First-principles data

With LAK on r2SCAN geometries, we obtain for an O atom (bonded to 1 In and 2 Ga; 2.91 Å from the defect) at an O vacancy holding two H (charge 0; as one H on metal and a hydroxyl; the missing O was bonded to 3 In; nearest metals In at 2.0 Å, In at 2.1 Å, In at 2.3 Å, Zn at 3.0 Å and Zn at 3.2 Å) in amorphous InGaZnO4 (remark: such values missed their lab check; a learned potential made the glass; it may ionize in a larger cell; includes a lasting rearrangement of the glass) a ¹⁷O QCC (C_Q) of 5.37 MHz.